Sr2CdO3 (P-3m1), (10-10) surface, 12.3 Å film by DFT-PBEsol -> E_vac − E_CBM 2.5 eV
monoclinic BiIn₃Se₆ (010) (No. 11), d_slab = 4.1 Å by DFT-r2SCAN -> E_vac − E_CBM 4.1 eV
rhombohedral Cs₄BeP₂ (11-20) (No. 166), d_slab = 12.0 Å by DFT-r2SCAN -> E_vac − E_CBM 1.2 eV
Rb₂NaRhBr₆, thin (10-10)-oriented layer, slab thickness of about 13 Å, surface indexed in the ordered cell by DFT-HSE06 -> E_vac − E_CBM 3.2 eV